| crystal | symmetry | case | functional | remark | result |
|---|---|---|---|---|---|
| tetragonal Sr2ZrHfO6 | P4/mbm, No. 127 | - | PW91 | doubtful: it includes the strain energy of another functional's geometry | formation enthalpy -3.44 eV/atom |
| trigonal InGa2N3 | P3m1, No. 156 | +3% biaxial strain in the (0001) plane, other dimensions held | PBEsol | doubtful: the gap is so narrow that the bands may be inverted | electron effective mass 0.06 m_0 |
| orthorhombic InCuSe | Cmme, No. 67 | - | rSCAN | - | theoretical bandgap energy 0.00 eV |
| rhombohedral MnCrC2O6 | R-3, No. 148 | - | PBE | - | magnetization M 0.10 Bohr magnetons per atom |